## elementary reaction AlH3Cl(ads) + ZrCl3(ads) → ZrHCl3(ads) + AlH2Cl(ads) on the Al-terminated (110) surface of ZrAl3 (D0_23)
RPBE//rev-vdW-DF2 results
remark: this method puts whole depositions too far uphill
surface reaction energy ΔE, each adsorbate in its own cell: -0.88 eV

## Pt (Fm-3m), in shear on (110) along [1-10], other stresses relaxed
RPBE results
remark: the same calculation in r2SCAN missed its lab check; sensitive to the electronic smearing; in r2SCAN an instability sets in before the peak
theoretical shear strength at the first true-stress peak: 3.69 GPa

## low-cristobalite SiO2(101) carrying 4.9 single silanol (≡Si–OH) sites per nm², etch step (*CH2)SiF(CH3)2 + HF(g) + NH3(g) → *CH3 + NH3(g) + SiF2(CH3)2(g) (HF breaking the last Si-C back bond, with NH3 as the proton's relay), computational cell spanning 1.63 nm² in the surface plane
r2SCAN+rVV10 results
remark: not checked against measurements
reaction energy from separated reactants to separated products: -1.16 eV
reaction energy before product desorption (relative to isolated reactants): -2.25 eV
energy cost of releasing both volatile products from the surface into the gas phase: 1.09 eV

## Co(CH3N(CH2)CH2CH2N(CH3)CH3) adsorbed on Al/Co-terminated CoAl(110) precovered with 5.5 AlCl per nm², 0.91 nm² of surface per periodic cell
r2SCAN+rVV10//rev-vdW-DF2 results
remark: the same calculation in rev-vdW-DF2 missed its lab check on clean surfaces; the energy of spin polarization is rev-vdW-DF2's; an adsorbed state may be short-lived; the slab's lower magnetic state isn't used
formation energy relative to Co(s), CH4(g), NH3(g) and H2(g): 6.50 eV

## single Ti atom on pristine α-Al2O3(0001)
rev-vdW-DF2 results
remark: the same calculation in r2SCAN+rVV10 missed its lab check on barriers
ΔE_hop, easy direction: 0.974 eV

## HCOOH(ads) → HCOO(ads) + H(ads) on Ir(211) at a CO precoverage of 9.1 nm⁻², 1.09 nm² of surface per periodic cell
rev-vdW-DF2 results
O–H distance in the transition state, breaking bond: 1.45 Å
modulus of the imaginary harmonic frequency of the transition structure on a rigid slab: 665 cm^-1
net Bader charge of the adsorbate at the transition state: -0.26 e
ZPE correction to the forward barrier: -0.23 eV

## Sn-doped BAs (F-43m, 6.25% of B sites substituted, 2.3×10²¹ cm⁻³), neutral dopants in a periodic supercell, undoped r2SCAN lattice parameters, without SOC
r2SCAN results
remark: the same calculation in HSE06 missed its lab check; the Fermi level is uncertain
EF − E_VBM: 1.584 eV

## the aqueous equilibrium [Mg(H3SiO4)(H2O)5]⁺ ⇌ [Mg(H3SiO4)(OH)(H2O)4] + H⁺, ligand, in any protonation state: silicate
r2SCAN-D4/SMD//B3LYP-D4 with 12 explicit outer waters results
remark: the same calculation in ωB97M-V/SMD missed its lab check; the method's mean absolute error on like measurements is 2.6 log units
acid dissociation constant (pKa) at 25 °C: 7.2

## 4H-SiC (P63mc), vanadium (V, which isn't a vacancy) on Si's site next to a vacancy of C, on the hexagonal site of C and the hexagonal site of Si, net spin 1 μB at charge 0 and 0 μB at charge -1
HISS results
remark: the spin is unsure; such values missed their lab check
Franck–Condon shift dFC in charge state 0, from the geometry of charge state -1: 0.57 eV
mean number of phonons emitted (Huang–Rhys factor) on relaxing in charge state 0 from the charge -1 geometry: 13
effective vibrational energy ħΩ of the charge 0 state along the 0/-1 configuration coordinate: 38 meV
Franck–Condon shift dFC in charge state -1, from the geometry of charge state 0: 0.60 eV
mean number of phonons emitted (Huang–Rhys factor) on relaxing in charge state -1 from the charge 0 geometry: 13
effective vibrational energy ħΩ of the charge -1 state along the 0/-1 configuration coordinate: 41 meV

## three-step CpNi(allyl)/HI/H2 thermal ALD process for Ni on a Ni(111) surface, doses: 10 Pa for 2 s then 100 Pa for 10 s then 100 Pa for 10 s, with 5 s purges
a mean-field microkinetic model on r2SCAN+rVV10//rev-vdW-DF2 (worse than guessing on published processes) results
remark: this model missed its lab check; the model has no sink for the precursor's carbon, so any that stays limits growth; etching; that may be false, as this functional puts deposition too far uphill
net areal density of Ni atoms added per cycle at 400 °C: -1.2 atoms/nm²

## Si at the Σ11 (332)[1-10] symmetric tilt grain boundary in fcc Al, substituting for Al, 2.67 solute atoms per nm²
LAK + Landauer transport results
remark: the same calculation in r2SCAN missed its lab check on pure metals' clean boundaries; may not be converged
ΔRA relative to the clean boundary: -0.016 fΩ m²
areal resistance: 0.365 fΩ m²
average reflection probability R: 33.2 %
Landauer conductance per unit cross-sectional area: 0.9096 ×10¹⁵ S/m²

## cubic nickel monoaluminide (Pm-3m), vacancy-mediated Ir diffusion, from substitutional Ir on the Al sublattice plus an Al vacancy, the most stable pair having Ir on an Ni site
r2SCAN results
Bader atomic charge of iridium in the transition-state configuration: -1.36 e
local magnetic moment on Ir in the transition state: 0 μB
defect relaxation volume in the saddle-point configuration: 1.1 Å³
minimum Ir-Ni distance at the transition state: 2.53 Å
minimum Ir-Al distance at the transition state: 2.64 Å

## NH2 on Al-terminated Ni2Al3(10-11)
rev-vdW-DF2 results
shortest N-Al distance (adsorbate N, surface Al): 2.01 Å
N–H bond length in the adsorbate: 1.03 Å

## the reaction SiH3CH3* → SiH2CH3* + H* on Si-terminated PtSi(011) (axes b < a < c) precovered with 7.6 F per nm², 1.58 nm² cell
RPBE//rev-vdW-DF2 results
remark: the surface itself rearranges; the layer rearranges into a lower form than its reference; it may split as it lands; the layer has a lower arrangement that the search missed; the saddle has no imaginary mode on a rigid slab; counts from the reactant's rearranged layer; the top may be too high, as its layer is in a higher form than the reactant's; may include a further rebuilding of the surface; the reactant is unbound in this method, so this means little
transition-state energy relative to the adsorbed reactant: 0.76 eV

## cubic metallic silver (Fm-3m), Sn substituting for Ag at the (111) coherent twin boundary
PBEsol on rescaled r2SCAN geometries (VASP) results
remark: not checked against measurements
segregation energy at the site closest to the fault plane (negative = bound): -0.037 eV

## the reaction CoCp2(g) + 20 H2O(g) → Co(s) + 10 CO2(g) + 25 H2(g)
ωB97M-V with measured sublimation enthalpies results
remark: this method missed its lab check
enthalpy change of the reaction at 298 K: 6.40 eV